formula	space group	case	method	bulk modulus [GPa]	experiment
Ga3AlS6	#146	-	MACE-MPA-0 (machine-learned potential)	88	-
magnesium tin nitride	#156	-	PBE	114	-
zinc monoselenide	#186	at the lattice parameters of ZnS	LDA	132	unstrained ZnSe (zincblende, F-43m): bulk modulus 62 GPa (ultrasonic)
B2 nickel monoaluminide	#221	-	PBEsol	174	bulk modulus 166 GPa